Calculated properties

[PBEsol] hexagonal NaLi2Ba3F9 [P63/mmc], compare: mixture: Eg (PBEsol) = 6.79 eV